crystal  method  remark  result
In0.25Ga0.75As0.1875Sb0.8125/Al0.75Ga0.25Sb on GaSb(001)  HSE06 + SOC  -  conduction band lineup (Al0.75Ga0.25Sb measured from In0.25Ga0.75As0.1875Sb0.8125) 0.740 eV; valence band lineup (In0.25Ga0.75As0.1875Sb0.8125 measured from Al0.75Ga0.25Sb) 0.275 eV; calculated bandgap of In0.25Ga0.75As0.1875Sb0.8125 0.335 eV; calculated bandgap of Al0.75Ga0.25Sb 1.35 eV
interface of Ga0.375In0.625As with In0.125Al0.375Ga0.5As0.625Sb0.375, coherently strained to (001)-oriented In0.375Al0.625As  HSE06 + SOC  -  conduction band lineup (In0.125Al0.375Ga0.5As0.625Sb0.375 measured from Ga0.375In0.625As) 0.772 eV; valence band lineup (Ga0.375In0.625As measured from In0.125Al0.375Ga0.5As0.625Sb0.375) -0.124 eV; calculated bandgap of Ga0.375In0.625As 0.557 eV; calculated bandgap of In0.125Al0.375Ga0.5As0.625Sb0.375 1.20 eV
interface of YGaO3 with CaTiO3, coherently strained to (001)-oriented YGaO3  a dielectric-dependent hybrid + SOC  this method failed a lab check: barrier for electrons  conduction band lineup (CaTiO3 measured from YGaO3) -2.25 eV
interface of In0.1875Al0.125Ga0.6875As with Al0.3125Ga0.6875As0.8125P0.1875, coherently strained to (001)-oriented GaAs  HSE06 + SOC  -  conduction band lineup (Al0.3125Ga0.6875As0.8125P0.1875 measured from In0.1875Al0.125Ga0.6875As) 0.383 eV; valence band lineup (In0.1875Al0.125Ga0.6875As measured from Al0.3125Ga0.6875As0.8125P0.1875) 0.252 eV; calculated bandgap of In0.1875Al0.125Ga0.6875As 1.23 eV; calculated bandgap of Al0.3125Ga0.6875As0.8125P0.1875 1.86 eV
interface of AlSb0.8125As0.1875 with InP0.25As0.75, coherently strained to (001)-oriented InAs  HSE06 + SOC  -  conduction band lineup (InP0.25As0.75 measured from AlSb0.8125As0.1875) -1.17 eV; valence band lineup (AlSb0.8125As0.1875 measured from InP0.25As0.75) 0.174 eV; calculated bandgap of AlSb0.8125As0.1875 1.47 eV; calculated bandgap of InP0.25As0.75 0.471 eV
interface of Al0.125In0.875P with In0.75Ga0.25As0.6875P0.3125, coherently strained to (001)-oriented AlP0.4375Sb0.5625  HSE06 + SOC  -  conduction band lineup (In0.75Ga0.25As0.6875P0.3125 measured from Al0.125In0.875P) -0.439 eV; valence band lineup (Al0.125In0.875P measured from In0.75Ga0.25As0.6875P0.3125) -0.419 eV; calculated bandgap of Al0.125In0.875P 1.62 eV; calculated bandgap of In0.75Ga0.25As0.6875P0.3125 0.765 eV